crystal & symmetry & method & mean bond length at the Pb site for 12-fold coordination [Å] \\
\hline
orthorhombic Ti$_{6}$Cu$_{4}$InPb$_{5}$ & Amm2 & r²SCAN & 3.046 \\